* Hf$_{3}$PO in Cmcm: r2SCAN volume 15.4 Å³ per atom
* Ge$_{6}$SiC in P3m1, (0001) biaxial strain, ε = -1.2%: GFN1-xTB (tight binding) volume 20.9 Å³ per atom
* HfNa$_{2}$Cs$_{2}$Te$_{4}$ in C222: AM05 volume 44.6 Å³ per atom
* ZnMgO$_{2}$ in Pna2$_{1}$: MACE-MPA-0+D3(BJ) (machine-learned potential) volume 12.0 Å³ per atom
* V$_{2}$U in Fd-3m, uniaxial strain ∥ [001]: +3%: HISS volume 15.8 Å³ per atom
* PdRhCoY$_{4}$ in P2/m: SevenNet-l3i5 (machine-learned potential) volume 23.3 Å³ per atom
* RbCo3O6 in C2/m, -2% biaxial strain in the (010) plane: PBEsol volume 12.9 Å³ per atom
* Bi$_{2}$In$_{2}$Au$_{5}$Co in P3m1, under an applied pressure of 1 GPa: PET-OMat-S (machine-learned potential) volume 22.1 Å³ per atom